Computed values

At the ωB97X-D3(BJ) level, the product complex of the gas-phase ligand exchange Mo(CH2CHCH2)Cp(CO)2 + BH3 → MoHCp(CO)2 + BH2CH2CHCH2 (total electron spin 0) shows a Mo-C distance (bond that the reaction breaks) of 3.55 Å, a Mo-C Mayer bond order (bond that the reaction breaks) of 0.00, a B-H distance (bond that the reaction breaks) of 1.35 Å, a B-H Mayer bond order (bond that the reaction breaks) of 0.52, a Mo-H distance (bond that the reaction forms) of 1.79 Å and a Mo-H Mayer bond order (bond that the reaction forms) of 0.41.
At the scalar-relativistic r²SCAN level, the K + Zr system (two neutral atoms in free space) (lowest-energy electronic solution found, interaction potential in units of the bare nucleus–nucleus Coulomb energy) (remark: not checked against measurements; r2SCAN's free Zr atom has a configuration that isn't the lowest in CCSD(T)) shows a screening function (1 Å apart) of 0.0122, a screening function (1.1 Å apart) of 0.00902, a screening function (1.2 Å apart) of 0.00671, a screening function (1.3 Å apart) of 0.00501, a screening function (1.4 Å apart) of 0.00373 and a screening function (1.5 Å apart) of 0.00275.